HSE06 gives Ti₂Co₂Pd (100) in #127 (6.7 Å thick layer) (remark: doubtful: it includes the strain energy of another functional's geometry) a γ_surf of 2.2 J/m^2.